Simulation summary

PBEsol on r2SCAN geometries predicts that vacancy-mediated migration of molybdenum in copper [Fm-3m] (occupying the Cu lattice site, associated with a missing Cu atom) has a magnetic moment of Mo (at the transition state) of 0.0 μB.

PBEsol gives the Mo solute atom at the (0001) surface of ruthenium [P63/mmc] (Mo incorporated substitutionally in the Ru edge row of the close-packed B ledge (triangular riser), line density 1/(8.1 Å), unreconstructed (01-19) vicinal face, terraces of mean width 10.5 Å bounded alternately by A and B ledges) a magnetic moment of Mo of 0.0 μB.